Relaxed structures from a DFT study of these cases:
- the sublimation Cu2(C6H6F9O3P)4(O2CCF3)2(s) → Cu2(C6H6F9O3P)4(O2CCF3)2(g) (C6H6F9O3P has SMILES FC(F)(F)COP(OCC(F)(F)F)OCC(F)(F)F); molecular crystal, an ordered model of a disordered crystal
- the sublimation 1/2 Cu2(C6H6F9O3P)4(O2CCF3)2(s) → CuC14F21H12O8P2(g) (C6H6F9O3P has SMILES FC(F)(F)COP(OCC(F)(F)F)OCC(F)(F)F); molecular crystal, an ordered model of a disordered crystal
- gaseous Cu2(C6H6F9O3P)4(O2CCF3)2 in the saturated vapor over solid Cu2(C6H6F9O3P)4(O2CCF3)2 (C6H6F9O3P has SMILES FC(F)(F)COP(OCC(F)(F)F)OCC(F)(F)F); molecular crystal, an ordered model of a disordered crystal
- gaseous CuC14F21H12O8P2 in the saturated vapor over solid Cu2(C6H6F9O3P)4(O2CCF3)2 (C6H6F9O3P has SMILES FC(F)(F)COP(OCC(F)(F)F)OCC(F)(F)F); molecular crystal, an ordered model of a disordered crystal
- gaseous Cu2(C6H6F9O3P)4(O2CCF3)2 (C6H6F9O3P has SMILES FC(F)(F)COP(OCC(F)(F)F)OCC(F)(F)F); an ordered model of a disordered crystal
- gaseous CuC14F21H12O8P2, the monomer of Cu2(C6H6F9O3P)4(O2CCF3)2 (C6H6F9O3P has SMILES FC(F)(F)COP(OCC(F)(F)F)OCC(F)(F)F); an ordered model of a disordered crystal

They can include metastable forms, forms that only their symmetry keeps from distorting, and reference structures, such as a clean host or a free molecule. Many lattices were held, and may come from another functional.

The crystal (Cu2(C6H6F9O3P)4(O2CCF3)2), relaxed in rev-vdW-DF2 with the lattice free:
{"group": "P2_1/c", "cell": {"a": 12.915, "b": 11.832, "c": 17.862, "beta": 100.85}, "sites": [["C", "4e", 0.0018, 0.6461, 0.9112], ["C", "4e", 0.0544, 0.0918, 0.918], ["C", "4e", 0.0572, 0.1923, 0.8622], ["C", "4e", 0.1074, 0.1122, 0.5786], ["C", "4e", 0.1957, 0.1022, 0.2211], ["C", "4e", 0.201, 0.0209, 0.2876], ["C", "4e", 0.2388, 0.6094, 0.2888], ["C", "4e", 0.2577, 0.6716, 0.3643], ["C", "4e", 0.2986, 0.6655, 0.0607], ["C", "4e", 0.3642, 0.1739, 0.04], ["C", "4e", 0.3771, 0.5773, 0.0444], ["C", "4e", 0.4147, 0.1601, 0.9706], ["C", "4e", 0.4794, 0.5628, 0.7136], ["C", "4e", 0.4846, 0.1651, 0.7375], ["Cu", "4e", 0.1644, 0.5537, 0.5433], ["F", "4e", 0.0074, 0.723, 0.123], ["F", "4e", 0.0233, 0.1599, 0.7881], ["F", "4e", 0.1106, 0.0282, 0.3164], ["F", "4e", 0.1112, 0.0869, 0.5048], ["F", "4e", 0.1392, 0.0188, 0.6217], ["F", "4e", 0.1555, 0.2363, 0.8671], ["F", "4e", 0.1733, 0.6667, 0.2334], ["F", "4e", 0.1798, 0.1954, 0.6011], ["F", "4e", 0.1967, 0.5048, 0.2941], ["F", "4e", 0.2106, 0.589, 0.7655], ["F", "4e", 0.2838, 0.0419, 0.3451], ["F", "4e", 0.3311, 0.0251, 0.5259], ["F", "4e", 0.3326, 0.5954, 0.2646], ["F", "4e", 0.3781, 0.0665, 0.9288], ["F", "4e", 0.3838, 0.1487, 0.6995], ["F", "4e", 0.3941, 0.2488, 0.4242], ["F", "4e", 0.4251, 0.6086, 0.9859], ["F", "4e", 0.4534, 0.5623, 0.1077], ["F", "4e", 0.4546, 0.6845, 0.8163], ["F", "4e", 0.4779, 0.6484, 0.5106], ["F", "4e", 0.4863, 0.2387, 0.2793], ["H", "4e", 0.0004, 0.1688, 0.6488], ["H", "4e", 0.0558, 0.5747, 0.9274], ["H", "4e", 0.1255, 0.0809, 0.178], ["H", "4e", 0.1897, 0.1887, 0.2423], ["H", "4e", 0.259, 0.6331, 0.1058], ["H", "4e", 0.2785, 0.1806, 0.0198], ["H", "4e", 0.2962, 0.7472, 0.8575], ["H", "4e", 0.3092, 0.619, 0.4068], ["H", "4e", 0.3419, 0.7436, 0.0802], ["H", "4e", 0.3948, 0.2486, 0.5704], ["H", "4e", 0.4619, 0.0449, 0.8219], ["H", "4e", 0.4725, 0.0096, 0.2511], ["O", "4e", 0.0311, 0.5377, 0.5907], ["O", "4e", 0.0316, 0.7418, 0.9604], ["O", "4e", 0.1384, 0.0761, 0.9655], ["O", "4e", 0.1565, 0.6898, 0.3841], ["O", "4e", 0.2248, 0.6826, 0.9908], ["O", "4e", 0.2908, 0.0965, 0.1908], ["O", "4e", 0.3794, 0.59, 0.6661], ["O", "4e", 0.3927, 0.0773, 0.0884], ["P", "4e", 0.1486, 0.7067, 0.4733], ["P", "4e", 0.3037, 0.0078, 0.1231]]}

A free molecule (28 C, 2 Cu, 42 F, 24 H, 16 O and 4 P atoms), relaxed in rev-vdW-DF2:
116
pbc="F F F"
H 1.906 -3.642 3.934
H 1.644 -2.996 2.266
H -2.645 -3.482 5.165
H -1.985 -5.019 4.483
H -1.078 0.034 3.278
H -0.461 0.01 4.975
H -1.214 -5.229 -1.626
H -0.088 -4.303 -0.559
H -3.961 -1.594 -3.033
H -2.387 -1.873 -3.867
H -4.949 -2.265 -0.066
H -3.754 -3.002 1.065
H -1.872 3.624 -4.062
H -1.664 2.921 -2.409
H 2.724 3.649 -5.066
H 2.034 5.158 -4.352
H 1.179 0.029 -3.363
H 0.641 0.081 -5.085
H 1.131 5.157 1.62
H -0.036 4.249 0.58
H 3.927 1.618 2.956
H 2.363 1.795 3.831
H 4.791 2.169 0.033
H 3.732 3.121 -1.074
F -3.507 1.562 1.906
F -3.801 2.235 -0.163
F -3.875 0.091 0.317
F 3.404 -1.575 -2.03
F 3.723 -2.263 0.029
F 3.798 -0.116 -0.437
F 1.291 -5.371 1.172
F 3.228 -5.057 2.173
F 1.627 -6.177 3.184
F -5.024 -3.79 4.015
F -4.4 -5.369 5.419
F -4.211 -5.679 3.247
F -3.5 -0.789 3.932
F -2.837 1.059 4.937
F -2.754 -0.874 5.993
F 1.271 -5.876 -2.114
F 0.268 -4.877 -3.8
F 1.613 -3.734 -2.498
F -3.703 0.063 -5.029
F -1.809 0.692 -4.101
F -3.708 1.061 -3.067
F -5.954 -4.411 1.023
F -4.195 -5.477 0.224
F -5.652 -4.58 -1.15
F -1.466 5.262 -1.207
F -3.339 4.893 -2.309
F -1.753 6.134 -3.199
F 5.046 3.898 -3.795
F 4.495 5.544 -5.152
F 4.203 5.752 -2.979
F 3.599 0.947 -3.876
F 3.047 -0.889 -4.969
F 2.951 1.071 -5.968
F -1.323 5.828 2.196
F -0.285 4.788 3.837
F -1.685 3.685 2.559
F 3.818 -0.089 4.913
F 1.927 -0.796 4.037
F 3.805 -1.052 2.934
F 6.053 4.287 -0.834
F 5.695 4.271 1.338
F 4.395 5.457 0.028
O -0.016 -3.932 3.184
O -2.417 -3.522 3.077
O -0.836 -1.852 4.203
O -1.078 -3.181 -2.04
O -2.253 -1.03 -1.948
O -3.286 -3.152 -0.986
O -0.002 3.959 -3.205
O 2.402 3.604 -2.991
O 0.918 1.932 -4.246
O 0.989 3.106 2.022
O 2.225 0.988 1.896
O 3.184 3.158 0.96
O -1.115 0.295 1.115
O 1.13 -1.881 0.424
O -1.197 1.877 -0.504
O 1.028 -0.308 -1.204
C -1.703 1.132 0.378
C 1.624 -1.146 -0.472
C -3.238 1.278 0.606
C 3.154 -1.299 -0.725
C 1.885 -5.113 2.375
C -4.094 -4.756 4.238
C -2.572 -0.264 4.784
C 0.674 -4.72 -2.509
C -3.045 0.163 -3.841
C -5.012 -4.404 0.042
C -1.993 5.026 -2.445
C 4.131 4.878 -4.019
C 2.73 0.418 -4.788
C -0.733 4.656 2.558
C 3.126 -0.202 3.746
C 5.083 4.287 0.118
C 1.4 -3.806 2.972
C -2.691 -4.191 4.325
C -1.158 -0.453 4.263
C -0.485 -4.404 -1.583
C -2.944 -1.203 -3.194
C -4.243 -3.096 0.082
C -1.42 3.768 -3.07
C 2.731 4.322 -4.196
C 1.289 0.546 -4.33
C 0.394 4.339 1.593
C 2.937 1.169 3.13
C 4.182 3.081 -0.069
P -1.038 -2.724 2.835
P -1.911 -2.274 -0.982
P 1.033 2.764 -2.844
P 1.84 2.235 0.949
Cu -0.885 -1.744 0.878
Cu 0.822 1.729 -0.922

A free molecule (28 C, 2 Cu, 42 F, 24 H, 16 O and 4 P atoms), relaxed in rev-vdW-DF2:
116
pbc="F F F"
H 1.174 0.677 5.394
H 1.657 0.768 3.664
H 3.033 -4.259 4.261
H 3.744 -2.735 4.918
H -0.614 -3.37 2.046
H -1.237 -4.057 3.592
H 5.371 -0.728 1.471
H 3.72 -0.055 1.691
H 3.222 -1.425 -3.251
H 4.096 0.048 -2.675
H 2.147 -4.623 -0.581
H 3.265 -3.72 0.502
H -1.324 -0.733 -5.204
H -2 -0.707 -3.543
H -3.108 4.308 -4.169
H -3.889 2.814 -4.815
H 0.515 3.458 -2.031
H 1.108 4.126 -3.595
H -5.848 0.631 -0.52
H -4.503 0.763 -1.703
H -3.627 1.37 3.178
H -3.93 -0.358 2.747
H -1.899 3.537 0.145
H -3.509 4.263 -0.189
F -1.712 -3.36 -2.578
F -0.306 -4.22 -1.124
F -2.392 -3.833 -0.543
F 2.053 4.069 0.251
F 2.534 3.145 2.184
F 0.562 4.065 1.866
F 4.166 0.034 4.117
F 3.498 1.826 5.212
F 3.579 -0.13 6.222
F 5.631 -4.482 4.422
F 5.735 -2.676 3.166
F 4.863 -4.52 2.358
F 1.377 -5.121 1.858
F -0.657 -5.975 1.895
F 0.585 -5.979 3.714
F 3.928 1.719 -0.244
F 5.437 1.887 1.358
F 5.949 0.926 -0.556
F 2.243 1.724 -3.578
F 1.206 -0.069 -4.299
F 3.197 0.44 -5.09
F 4.497 -5.683 -0.72
F 5.259 -3.68 -1.23
F 3.886 -4.705 -2.597
F -4.372 0.246 -4.342
F -3.768 -1.694 -5.201
F -3.529 0.158 -6.365
F -4.867 4.629 -2.217
F -5.711 4.6 -4.25
F -5.814 2.803 -2.982
F 0.504 6.083 -1.989
F -0.812 5.971 -3.75
F -1.494 5.168 -1.827
F -6.225 -1.115 -2.39
F -5.719 -2.059 -0.469
F -4.169 -1.81 -2.004
F -3.128 -0.147 5.232
F -1.75 -1.259 3.925
F -1.332 0.835 4.424
F -2.337 5.499 1.802
F -2.231 3.526 2.782
F -4.182 4.44 2.373
O 1.579 -1.151 4.552
O 2.959 -2.603 2.972
O 0.609 -3.169 3.759
O 4.085 -1.127 -0.084
O 2.264 -0.335 -1.728
O 2.563 -2.699 -1.212
O -1.695 1.162 -4.494
O -3.05 2.638 -2.897
O -0.705 3.174 -3.736
O -4.006 -0.021 0.198
O -2.258 0.518 1.831
O -3.589 2.352 0.591
O -0.657 -1.886 0.462
O 0.997 1.028 1.59
O -0.882 -1.016 -1.628
O 0.425 2.029 -0.375
C -0.93 -1.938 -0.771
C 0.944 1.985 0.773
C -1.353 -3.346 -1.273
C 1.549 3.328 1.269
C 3.274 0.497 5.051
C 4.965 -3.757 3.483
C 0.24 -5.253 2.614
C 4.967 1.075 0.376
C 2.43 0.43 -3.965
C 4.164 -4.487 -1.281
C -3.431 -0.382 -5.118
C -5.029 3.861 -3.335
C -0.395 5.302 -2.638
C -5.261 -1.22 -1.436
C -2.332 -0.04 4.132
C -2.924 4.276 1.873
C 1.837 0.258 4.624
C 3.605 -3.35 4.015
C -0.342 -3.899 2.974
C 4.521 -0.253 0.961
C 3.109 -0.392 -2.889
C 2.973 -3.9 -0.543
C -2.038 -0.231 -4.536
C -3.7 3.416 -3.914
C 0.221 3.955 -2.969
C -4.927 0.155 -0.888
C -3.159 0.402 2.943
C -2.939 3.626 0.501
P 1.479 -1.947 3.136
P 2.494 -1.272 -0.442
P -1.578 1.967 -3.087
P -2.732 0.973 0.364
Cu 1.046 -0.979 1.205
Cu -1.137 0.976 -1.163

A free molecule (14 C, 1 Cu, 21 F, 12 H, 8 O and 2 P atoms), relaxed in rev-vdW-DF2:
58
pbc="F F F"
H 3.933 -2.195 -1.453
H 2.661 -1.105 -2.12
H 2.275 -2.603 2.825
H 1.439 -3.781 1.738
H 3.152 1.302 1.096
H 4.649 0.485 1.698
H -2.741 -1.548 -2.189
H -0.942 -1.609 -2.112
H -3.592 2.189 -2.172
H -2.715 3.547 -2.966
H -2.917 1.216 1.695
H -1.35 0.352 1.485
O 1.705 4.448 -1.018
F 1.523 3.747 2.127
F 0.079 5.022 1.073
F -0.322 2.877 1.297
F 1.125 -3.079 -2.977
F 3.16 -3 -3.819
F 2.684 -4.413 -2.2
F 0.063 -2.048 4.202
F 0.77 -4.135 4.254
F -0.892 -3.56 2.93
F 1.692 0.653 3.176
F 3.547 1.733 3.682
F 3.443 -0.457 3.898
F -1.772 -2.898 -4.205
F -2.803 -1.043 -4.791
F -0.612 -1.088 -4.688
F -4.626 4.438 -1.411
F -2.6 5.024 -0.778
F -3.614 3.358 0.222
F -2.916 -1.145 2.894
F -2.497 -1.976 0.893
F -4.393 -0.94 1.275
O 1.819 2.272 -0.365
O 2.086 -2.302 -0.482
O 0.815 -1.787 1.552
O 3.162 -0.81 1.143
O -1.779 0.275 -2.555
O -1.59 2.516 -1.576
O -2.552 0.541 -0.239
C 1.452 3.52 -0.268
Cu 0.707 0.718 -0.381
C 0.673 3.816 1.057
C 2.451 -3.162 -2.669
C 0.297 -3.147 3.44
C 3.056 0.599 3.123
C -1.747 -1.541 -4.093
C -3.418 3.967 -0.985
C -3.062 -0.928 1.561
C 2.858 -2.094 -1.669
C 1.32 -2.877 2.352
C 3.551 0.465 1.693
C -1.808 -1.158 -2.625
C -2.868 3.003 -2.024
C -2.41 0.389 1.178
P 1.699 -1.033 0.453
P -1.305 0.992 -1.181

A free molecule (14 C, 1 Cu, 21 F, 12 H, 8 O and 2 P atoms), relaxed in rev-vdW-DF2:
58
pbc="F F F"
H -1.333 4.134 1.971
H -0.037 3.03 1.374
H -4.413 0.208 0.166
H -2.74 -0.3 0.588
H 0.304 2.275 -2.578
H -0.321 3.884 -3.097
H 2.49 -3.277 -1.548
H 2.407 -1.495 -1.304
H -0.207 -3.975 1.464
H -1.916 -3.941 0.89
H 1.801 -1.229 3.476
H 1.64 0.087 2.248
O 1.992 1.104 -1.31
F 4.64 1.777 -1.266
F 3.567 3.695 -1.119
F 4.387 2.742 0.687
F -2.471 2.289 3.495
F -0.94 0.924 2.718
F -0.348 2.675 3.921
F -4.407 -0.964 -2.191
F -3.935 -2.297 -0.502
F -2.321 -1.488 -1.768
F -1.663 0.92 -3.705
F -0.467 2.181 -5.061
F -2.434 2.872 -4.352
F 2.344 -2.01 -3.84
F 0.612 -3.302 -3.418
F 0.468 -1.139 -3.074
F -1.823 -4.571 3.429
F -2.804 -2.641 3.028
F -0.722 -2.685 3.719
F 4.096 0.013 3.065
F 3.855 -0.575 0.953
F 4.101 -2.113 2.497
O 1.804 1.909 0.77
O -2.022 2.637 0.735
O -2.947 1.132 -0.96
O -1.481 2.965 -1.681
O 0.724 -2.628 -0.687
O -1.011 -2.082 0.974
O 1.472 -1.901 1.542
C 2.426 1.77 -0.319
Cu 0.248 0.568 -0.276
C 3.781 2.491 -0.497
C -1.22 2.246 2.971
C -3.518 -1.19 -1.192
C -1.308 2.205 -3.988
C 1.302 -2.212 -2.986
C -1.631 -3.32 2.925
C 3.53 -0.905 2.241
C -1.082 3.095 1.718
C -3.414 -0.013 -0.235
C -0.601 2.862 -2.812
C 1.833 -2.396 -1.574
C -1.155 -3.418 1.487
C 2.024 -0.928 2.442
P -1.528 1.794 -0.565
P 0.373 -1.486 0.412
